melt-quenched amorphous Al0.31Si0.16Te0.53O1.85
functional: r2SCAN
remark: a learned potential made the glass
low-frequency dielectric constant: 11.559